DFT results

| formula | space group | system | method | remark | smallest-magnitude principal value of the ³¹P hyperfine tensor [MHz] | ³¹P A-tensor principal component of second-largest magnitude [MHz] | largest-magnitude eigenvalue of A(³¹P) [MHz] |
|---|---|---|---|---|---|---|---|
| β-Si3N4 | No. 176 | P substituting for Si next to P substituting for Si, charge +1, spin 1/2, about C1 symmetry, nucleus: P with 4 N at 1.58 to 1.67 Å, part of the defect, 3.11 Å from the atom with the most spin | HSE06 | this charge is never the stable one; the isotropic part lacks core polarization | 97.8 | 99.9 | 147 |
| ZB InP | - | P vacancy, charge 0, spin 1/2, about D2d symmetry, nucleus: P with 4 In at 2.56 to 2.65 Å, 2.65 Å from the atom with the most spin, mean of 4 alike | HSE06 | this charge is never the stable one; a mean over unlike nuclei or directions; the isotropic part lacks core polarization | -9.72 | -10.3 | -15.9 |
| cubic GaP | - | Ga interstitial, charge +2, spin 1/2, about Td symmetry, nucleus: P with 4 Ga at 2.34 to 2.37 Å, 5.96 Å from the atom with the most spin, mean of 12 alike | HSE06 | the isotropic part lacks core polarization | 4.74 | 4.98 | 13.5 |